Crystal	Method	Remark	Thermochemical threshold energy at 0 K [eV]
gas-phase dissociative ionization e⁻ + MoPhCl5 → MoPhCl4 + Cl⁺ + 2 e⁻	r2SCAN-D4//ωB97X-D3(BJ)	not checked against measurements	14.47
the gas-phase dissociative electron attachment e⁻ + SiF(OH) → Si(OH)⁻ + F	ωB97M-V//ωB97X-D3(BJ)	not checked against measurements	6.28